DFT results

According to PBEsol ΔSCF on r2SCAN+rVV10 geometries, a surface Co atom (bonded to 9 Co, and to C of the adsorbate; 0.2 Å above the adsorbate-free surface's top heavy atom; one of 2 alike) beside intact adsorbed Mo(CO)6 on clean Co(0001) (adsorption density 1.19 nm⁻²) (remark: its lab check passed, but had no case like this; its calibration, in a metal, may not carry over; at best metastable, as a reacted form is lower; about the mean of a spin-split line) has a Co 2p3/2 BE (vs. E_F, one-point calibration to experiment) of 778.23 eV.